Calculated properties

O-precovered Ru(10-15) (14.8 O per nm²) with adsorbed C2, slab cell with a surface area of 1.35 nm² / RPBE//rev-vdW-DF2 (remark: the same calculation in rev-vdW-DF2 missed its lab check on clean surfaces; the layer rearranges into a higher form than its reference, and a lower one may exist; the search may have missed a lower arrangement of the layer) / formation energy (against CH4(g) and H2(g)) 5.71 eV / change in adsorption energy from the clean surface (positive if weaker) 3.07 eV